| Formula | Symmetry | Functional | Result |
|---|---|---|---|
| ThPuH₅ | P4/mmm | DFT-r2SCAN | magnitude of the Pu spin magnetic moment with spin-orbit coupling 4.47 Bohr magnetons |
| Ti₆Mn₅Ga | Immm | DFT-r2SCAN | density 6.00 g/cm³ |
| CaLa₅Ag₄ | P4/mmm | DFT-r2SCAN | per-atom electron population of the occupied La(5d) states 2.3; centroid of the occupied La 5d PDOS (EF = 0) -1.46 eV; per-atom electron population of the occupied La(4f) states 0.1; centroid of the occupied La 4f PDOS (EF = 0) -1.33 eV; per-atom electron population of the occupied Ag(4d) states 9.7; centroid of the occupied Ag 4d PDOS (EF = 0) -5.07 eV |
| RbU(BO3)2 | R-3 | r²SCAN+U | mean atomic volume 14.9 Å³ per atom |
| Ba₂SrCu₃O₆ | P4/mmm | DFT-r2SCAN | magnetization M 0.00 μ_B/atom |
| RbMnCrF₆ | P312 | r²SCAN+U | opposite-spin valence band edge below the VBM 2.98 eV; opposite-spin conduction band edge above the CBM 0.91 eV |
| Ba₆Tc₂ON₆ | R-3 | DFT-r2SCAN | per-atom electron population of the occupied Ba(5p) states 5.9; centroid of the occupied Ba 5p PDOS (EF = 0) -13.91 eV; per-atom electron population of the occupied Tc(4d) states 5.0; centroid of the occupied Tc 4d PDOS (EF = 0) -4.56 eV; per-atom electron population of the occupied O(2p) states 5.3; centroid of the occupied O 2p PDOS (EF = 0) -3.80 eV |
| LaRu₄Sb₁₂ | Im-3 | DFT-r2SCAN | real relative permittivity (n² − k²) at 633 nm 22; ε″(633 nm) 23 |